r2SCAN+rVV10 gives an Ag$_2$InGaTe$_4$(101) slab [I-4] a surface energy of 0.42 J/m2.

r2SCAN meta-GGA gives a Nd$_2$SnS$_4$(112) slab [I-42d] a surface energy of 0.52 J/m2.

r2SCAN+rVV10 predicts that the (0001) surface of ReIr2 [P63/mmc] has a surface energy of 2.44 J/m2.

r2SCAN meta-GGA predicts that a MgCd$_2$ZnAs$_4$(11-1) slab [P2$_1$] has a surface energy of 0.56 J/m2.

r2SCAN meta-GGA predicts that a Rb$_2$Au$_3$(011) slab [Immm] has a surface energy of 0.35 J/m2.

r2SCAN meta-GGA gives a CdGeTeO$_6$(0001) slab [P312] a surface energy of 0.88 J/m2.

GGA-PBEsol predicts that the (10-10) surface of Hf2IrAl3 [P63/mmc] has a surface energy of 1.82 J/m2.

r2SCAN meta-GGA gives a BeSiAsP(010) slab [Pmm2] a surface energy of 1.25 J/m2.

r2SCAN+rVV10 gives the (001) surface of Sn5P12S5 [Pm] a surface energy of 0.19 J/m2.

r2SCAN meta-GGA predicts that a SrFe$_2$O$_4$(10-1) slab [P2$_1$] (remark: may be polar) has a surface energy of 1.20 J/m2.

r2SCAN meta-GGA gives a Mo$_5$GeB$_2$(001) slab [I4/mcm] a surface energy of 2.41 J/m2.

r2SCAN+rVV10 predicts that a SnBi$_2$Sb$_2$(01-12) slab [R-3m] has a surface energy of 0.50 J/m2.

r2SCAN meta-GGA predicts that a Na$_4$Ba$_3$Ge$_2$N$_6$(100) slab [C2/m] has a surface energy of 0.60 J/m2.

r2SCAN+rVV10 predicts that a BiO$_2$(110) slab [C2/c] (remark: may be polar) has a surface energy of 1.27 J/m2.

r2SCAN meta-GGA gives a beta-cristobalite-type GeO$_2$(112) slab [I-42d] a surface energy of 1.27 J/m2.

r2SCAN meta-GGA predicts that the (121) surface of MgInAlSnSb4 [I-4] has a surface energy of 0.58 J/m2.